W$_{65}$Si$_{35}$ metallic glass / r²SCAN (remark: a learned potential made the glass) / volumetric mass density 14.282 g/cm3 / mean coordination number 12.252 / average distance between bonded atoms 2.781 Å / energy of formation ΔE$_{f}$ 0.128 eV per atom
a-Si$_{0.94}$La$_{0.06}$O$_{1.09}$N$_{0.587}$ / r2SCAN+rVV10 (remark: a learned potential made the glass) / c$_{v}$ (harmonic, 500 K) 0.870 kJ/(kg K) / c$_{v}$ (harmonic, 600 K) 0.929 kJ/(kg K)
a-Ge$_{23}$Si$_{6}$Se$_{71}$ / r2SCAN+rVV10 (remark: a learned potential made the glass) / average Z*(Ge) 2.32 e / average Z*(Se) -0.94 e / average Z*(Si) 2.28 e
amorphous La53Zr40Te7 oxide / r2SCAN+rVV10 (remark: a learned potential made the glass) / c$_{v}$ (harmonic, 100 K) 0.176 kJ/(kg K) / c$_{v}$ (harmonic, 150 K) 0.255 kJ/(kg K) / c$_{v}$ (harmonic, 200 K) 0.311 kJ/(kg K) / c$_{v}$ (harmonic, 250 K) 0.350 kJ/(kg K) / c$_{v}$ (harmonic, 300 K) 0.377 kJ/(kg K) / c$_{v}$ (harmonic, 400 K) 0.410 kJ/(kg K)
amorphous TiO2, Tl on Ti's site, mean over sites / HSE06 (remark: this method failed its lab check; a learned potential made the glass) / charge-state transition level (-/0) referenced to the VBM 1.15 eV / charge-state transition level (-/0) under the CBM 3.09 eV / charge-state transition level (2-/-) referenced to the VBM 3.41 eV / charge-state transition level (2-/-) under the CBM 0.83 eV / charge-state transition level (3-/2-) referenced to the VBM 2.33 eV / charge-state transition level (3-/2-) under the CBM 1.91 eV
amorphous Ge27In18Se55 / r2SCAN with HSE06's shift (remark: a learned potential made the glass; this method failed a lab check: Tauc gap, between like materials) / theoretical optical band gap E$_{g}$ from the Tauc plot 1.041 eV
a-(HfO$_{2}$)$_{0.51}$(TiO$_{2}$)$_{0.39}$(ZrO$_{2}$)$_{0.1}$ / r²SCAN (remark: a learned potential made the glass) / total dielectric constant (electronic + ionic) 21.487
a-(ZrO$_{2}$)$_{0.57}$(HfO$_{2}$)$_{0.43}$ / r2SCAN+rVV10 (remark: a learned potential made the glass) / c$_{v}$ (harmonic, 100 K) 0.141 kJ/(kg K) / c$_{v}$ (harmonic, 150 K) 0.217 kJ/(kg K) / c$_{v}$ (harmonic, 200 K) 0.277 kJ/(kg K) / c$_{v}$ (harmonic, 250 K) 0.321 kJ/(kg K) / c$_{v}$ (harmonic, 300 K) 0.353 kJ/(kg K) / c$_{v}$ (harmonic, 400 K) 0.394 kJ/(kg K)